Within DFT-r2SCAN, a neutral Ag-on-Pt antisite in Pt4Ag5 [I4/mmm] (27-atom cell) is found to have an electronic density of states near the Fermi level (within about 0.4 eV) of 0.516 states/eV per atom. Within DFT-PBEsol, Cl substituting for S (site 1 of 3) in Ti4PdS8 [C2/m] (1 in 16) is found to have an electronic density of states near the Fermi level (within about 0.4 eV) of 0.399 states/eV per atom. A neutral Ca monovacancy (next to 4 Ca and 12 Pt) in Ca3LaPt8 [P3m1] (calculated in a cell of 36 atoms) was studied in r2SCAN+SOC, where its electronic density of states near the Fermi level (within about 0.4 eV) equals 0.547 states/eV per atom. Within DFT-r2SCAN, Zn substituting for Al (site 4 of 4) in Mo3Al8 [C2/m] (1 in 24) is found to have an electronic density of states near the Fermi level (within about 0.4 eV) of 0.268 states/eV per atom. Within DFT-PBEsol, Sn substituting for Ir in La5Ir2O12 [C2/m] (1 in 4) (remark: doubtful: a missing or small moment may come from starting with too little spin, or none) is found to have an electronic density of states near the Fermi level (within about 0.4 eV) of 0.321 states/eV per atom. Neutral Ta on the Nb site in Ta4NbMo3 [Pmmm] (calculated in a cell of 32 atoms) was studied in DFT-PBEsol, where its electronic density of states near the Fermi level (within about 0.4 eV) equals 0.912 states/eV per atom. Lu substituting for Zr (7-fold site) in Zr5Te4 [I4/m] (1 in 15) was studied in DFT-PBEsol, where its electronic density of states near the Fermi level (within about 0.4 eV) equals 0.673 states/eV per atom. Ti6O [C2/m] was studied in DFT-HSE06, where its electronic density of states near the Fermi level (within about 0.4 eV) equals 0.497 states/eV per atom. NbWS4 [R3m] was studied in HSE06+D3(BJ), where its electronic density of states near the Fermi level (within about 0.4 eV) equals 0.307 states/eV per atom. Cr4AgZnS8 [I-4m2] was studied in DFT-HSE06, where its electronic density of states near the Fermi level (within about 0.4 eV) equals 0.245 states/eV per atom, its electron spin polarization in an energy window around EF equals 58.45 % and its maximum local spin moment equals 2.906 Bohr magnetons. V2ZrCrN4 [Pmmm] was studied in DFT-HSE06, where its electronic density of states near the Fermi level (within about 0.4 eV) equals 0.116 states/eV per atom, its electron spin polarization in an energy window around EF equals -29.68 %, its Hill shear modulus equals 189.8 GPa, its polycrystalline Young's modulus (Hill) equals 459.8 GPa, its maximum phonon frequency at Γ (simulation cell) equals 672.5 cm⁻¹ and its maximum local spin moment equals 2.606 Bohr magnetons. Substitutional Pb on the vanadium site (14-fold site) in Ta3NbV6Si6 [Amm2] (16.7% Pb-doped) was studied in DFT-PBEsol, where its electronic density of states near the Fermi level (within about 0.4 eV) equals 0.719 states/eV per atom.